DFT results

Within transition-state theory on r²SCAN+rVV10, the reaction O-H* + Hf(NEtMe)4 → O-Hf(NEtMe)3* + HNEtMe (Hf(NEtMe)4 = tetrakis(ethylmethylamido)hafnium) at a full inhibitor layer of (dimethylamino)trimethylsilane (bound by SiMe3(NMe2) + H* → SiC3H9* + C2H7N; 2.5 per nm²) on amorphous HfO2 with 6.7 OH per nm² (1.19 nm² cell, gas at 10 Pa) (remark: not checked against measurements; a surface atom is drawn up, over an unknown barrier; one patch of a glass that a learned potential made; other bonds change too; with estimated vibrations) is found to have a log10 A (s⁻¹) for desorption of the gaseous product at 250 °C of 20.0 and a log10 of the desorption rate constant of the gaseous product in s⁻¹ at 250 °C of 10.4.
Tetrakis(dimethylamido)hafnium adsorbed on a full inhibitor layer of aniline (bound by aniline → C6H6N* + H*; 1.4 per nm²) on amorphous SiO2 dried to 1.4 free OH per nm², with strained Si atoms exposed (supercell area of 1.45 nm²) was studied in transition-state theory on ωB97M-V//r²SCAN+rVV10 (remark: not checked against measurements; one patch of a glass that a learned potential made; the slab has a lower form; with estimated vibrations), where its Arrhenius activation energy for molecular desorption (250 °C) equals 1.98 eV, its log10(k_des/s⁻¹) for molecular desorption at 150 °C equals -1.3, its log10(k_des/s⁻¹) for molecular desorption at 250 °C equals 3.2 and its log10(k_des/s⁻¹) for molecular desorption at 350 °C equals 6.3.
The reaction [C2F3O2]* + Mo(CO)6 → [C2F3O2]Mo(CO)5* + CO at a full inhibitor layer of CF3COOH (bound by CF3COOH → C2O2F3* + ½ H2; 5.6 per nm²), less one molecule per cell, on clean TiN(100) surface (1.78 nm² supercell, gas pressure 10 Pa) was studied in transition-state theory on r²SCAN+rVV10 (remark: not checked against measurements; from a constrained structure, not a true saddle; with estimated vibrations), where its log10 A (s⁻¹), reaction from the adsorbed state, 250 °C equals 10.6 and its log10 k_fwd (k_fwd in s⁻¹, adsorbed reactant) at 250 °C equals -34.6.
Tricarbonyl(trimethylenemethane)ruthenium adsorbed on a full inhibitor layer of (dimethylamino)dimethyl(3,3,3-trifluoropropyl)silane (bound by SiMe2(C2H4CF3)(NMe2) → SiC7H15NF3* + ½ H2; 1.9 per nm²), less one molecule per cell, on bare Ru(0001) surface (1.57 nm² supercell, gas pressure 10 Pa) was studied in transition-state theory on r²SCAN+rVV10 (remark: not checked against measurements; with estimated vibrations), where its log10 of the equilibrium site occupancy (fraction of sites) by the intact molecule at 250 °C, neglecting reactions equals -1.5.
Within rev-vdW-DF2//r²SCAN+rVV10, the reaction [C4H9S]* + AlMe2(OiPr) → Me* + [C4H9S]AlMe(OiPr) (AlMe2(OiPr) = isopropoxodimethylaluminium) at a full inhibitor layer of butanethiol (bound by BuSH → C4H9S* + ½ H2; 6.1 per nm²), less one molecule per cell, on bare W(110) surface (supercell area of 1.48 nm²) (remark: not checked against measurements; the reference layer relaxed to a lower form) is found to have a reaction energy to the fully separated products, referenced to the separated reactants of 1.63 eV.